{"compound": "amorphous InGaZnO4 with a low mass density of 5.53 g cm⁻³", "system": "Ga atom (neighbours O at 1.86, 1.86 and 1.89 Å; nearest metal Zn at 3.18 Å; 1.78 Å from the defect) with the most spin in its sphere at an O vacancy (charge +1; the missing O was bonded to 2 In and 1 Ga; nearest metals Ga at 1.8 Å, In at 2.4 Å, In at 3.0 Å, Zn at 3.1 Å and In at 3.4 Å)", "method": "HSE06 on r²SCAN geometries", "remark": "a learned potential made the glass; it may ionize in a larger cell; this form is never the stable one in HSE06", "spin-up minus spin-down s-electron count in the atomic PAW sphere [electrons]": 0.126, "atomic p spin population (PAW sphere) [electrons]": 0.099, "on-site d spin population (PAW sphere) [electrons]": 0.011}